First-principles data

## clean monoclinic ZrO2(-111) surface, Br atom (bonded to H, and to Zr of the surface) of intact adsorbed HBr, coverage = 0.75/nm2
HSE06 ΔSCF on r2SCAN+rVV10 geometries results
remark: not checked against measurements; at best metastable, as a reacted form is lower
core-level Br 3d5/2 binding-energy shift (relative to Br bonded to H in gaseous HBr): -0.56 eV

## alpha-arsenic tritelluride, gold interstitial defect
HSE06 results
remark: this charge state isn't settled
distance from the Au atom to its nearest neighbour, As (charge +1): 2.58 Å
distance from the Au atom to its nearest neighbour, As (charge -1): 2.54 Å

## all-amorphous SiO2-on-InGaZnO4 stack, O atom (bonded to 2 Ga at 1.85 to 1.86 Å and 1 Zn at 2.14 Å; 3.2 Å from the defect's centre; 3.5 Å into the amorphous InGaZnO4 from the interface) at an O vacancy with added S (charge 0; 0.7 Å into the amorphous InGaZnO4 from the interface) in a stack
PBEsol ΔSCF on HSE06 geometries results
remark: atoms' shifts narrowly missed their lab check; one small model of the interface
core-level O 1s binding-energy shift (relative to the same atom without the defect): -0.08 eV
initial-state part of the O 1s shift (relative to the same atom without the defect): 0.00 eV
final-state (screening) part of the O 1s shift (relative to the same atom without the defect): -0.08 eV

## gaseous Mg(NH2)(NHtBu), name: amido(tert-butylamido)magnesium
CCSD(T)//ωB97X-D3(BJ) results
remark: not checked against measurements
vertical ionization energy: 7.86 eV
adiabatic ionization energy: 7.59 eV
adiabatic electron affinity: 0.29 eV
anion vertical detachment energy: 0.86 eV